{"compound": "hexagonal SrAg5", "space_group": "P6/mmm", "system": "using the SrMg5 cell parameters", "method": "vdW-DF2", "remark": "without LO-TO splitting", "highest-frequency Γ mode without LO–TO splitting [cm-1]": 109}
{"compound": "cubic Rh2ZnAl", "space_group": "Fm-3m", "method": "rSCAN", "volume [A^3/atom]": 13.3}